Calculated properties

We ran r2SCAN meta-GGA on Y₃InP₂N₂ in #123 and found that its density of states within about 0.4 eV of the Fermi energy is 0.146 states/eV per atom.

We ran r2SCAN meta-GGA on CdSnSiGeO₇ in #1 and found that its ΔEf is -2.10 eV/atom.

When aluminum on the zinc site in Mg₅ZnO₆ in #10 (1-in-4 replacement) is calculated with DFT (PBE), the a-axis lattice constant is 5.231 Å, the b-axis lattice constant is 3.024 Å, the cell length c is 7.396 Å, the average bond length at the dopant site (6 nearest neighbors) is 1.998 Å and the volume change per atom is 0.721 %.

We ran MACE-MPA-0 (machine-learned potential) on a neutral germanium vacancy in diamond-cubic Ge in #227 (32-atom supercell, referenced to the pure elements) and found that its energy of formation is 1.77 eV. Measurements on Ge (Fd-3m) find a vacancy formation energy of 192.9 kJ/mol.

We ran r2SCAN meta-GGA on HfOTe (11-20) in #156 (3.5 Å thick) and found that its ionization potential (IP) is 6.18 eV.

When mercury on the indium site in epsilon-In₂S₃ (1-in-12 replacement) is calculated with DFT (PBE) (remark: doubtful: it includes the strain energy of another functional's geometry), the substitutional energy is 2.41 eV.

We ran r2SCAN meta-GGA on TiO₂ in #180 (remark: doubtful: it includes the strain energy of another functional's geometry) and found that its ΔEf is -3.19 eV/atom. In experiments on TiO2 (rutile, P42/mnm), the formation enthalpy is -944 kJ/mol (298 K).

When ThPt₂Si₂ (100) in #129 (4.3 Å thick) is calculated with DFT-LDA, the density of states within about 0.2 eV of the Fermi energy is 0.741 states/eV per atom.

When RhSn (001) in #198 (5.1 Å thick) is calculated with PW91 (remark: doubtful: it includes the strain energy of another functional's geometry), the specific surface energy is 0.81 J/m2.

When orthorhombic NiSi (001) in #62 (5.5 Å thick) is calculated with DFT (PBEsol), the specific surface energy is 2.10 J/m2.

We ran DFT (PBEsol) on a neutral nitrogen monovacancy (next to 3 Ga and 1 Sc) in ScGaAl₂N₄ in #156 (32-atom supercell) (remark: doubtful) and found that its total magnetic moment per cell is 0.119 Bohr magnetons and its maximum local spin moment is 0.015 Bohr magnetons.

We ran DFT (PBE) on In4GaP2Sb3 in Cm and found that its a-axis lattice constant is 7.692 Å, its b-axis lattice constant is 4.441 Å and its cell length c is 18.34 Å.

When the (100) surface of TiPtSi2 in Pmn21 (6.1 Å film) is calculated with DFT (PBE), the specific surface energy is 1.09 J/m2.

We ran DFT (PBE) on a neutral aluminum monovacancy (site 1 of 2) in Al₂TaNbN₄O₂ in #1 (30-atom supercell, referenced to the pure elements) and found that its energy of formation is 10.28 eV.

We ran PBEsol+D3(BJ) on a two-dimensional structure of PbI₂ in #186 (1L) and found that its electron affinity χ is 3.87 eV.

We ran DFT (PBE) on the (100) surface of α-cristobalite SiO2 in P41212 (5.1 Å film) and found that its electron affinity χ is 2.93 eV. As measured, SiO2 (amorphous) has an electron affinity of 0.9 eV (298 K).

When scandium on the strontium site in SrCuSb in #194 (25% Sc substitution) is calculated with PBEsol+SOC, the density of states within about 0.4 eV of the Fermi energy is 0.342 states/eV per atom.

When a neutral aluminum antisite on the nickel site in beta′-TiNi₂Al (32-atom supercell) is calculated with DFT (PBEsol), the average outward breathing displacement of the defect's nearest neighbours is 0.081 Å and the maximum host-atom displacement is 0.083 Å.

When the (010) surface of HfZrO4 in Pmmn (7.2 Å film) is calculated with DFT (PBEsol), the electron affinity χ is 2.46 eV.

We ran PBE0@PBE on the (100) surface of MgZn4S5 in I-4 (8.6 Å film) and found that its computed band-gap energy is 3.55 eV.

When PtPdNi₂Ge₄ in #6 is calculated with DFT (PBE) (remark: doubtful: it includes the strain energy of another functional's geometry), the ΔEf is -0.36 eV/atom.

We ran PET-OMAD-S (machine-learned potential) on CdHgSSe in #156 and found that its V/N is 26.7 A^3/atom.

We ran r2SCAN+D4 on CsNiCl3-type CsCdBr₃ (10-10) (19.8 Å thick) (remark: doubtful: it includes the strain energy of another functional's geometry) and found that its specific surface energy is 0.13 J/m2.

We ran DFT-LDA on a two-dimensional structure of CdI2-type HfSe₂ (2-layer-thick film) and found that its electron affinity χ is 5.33 eV.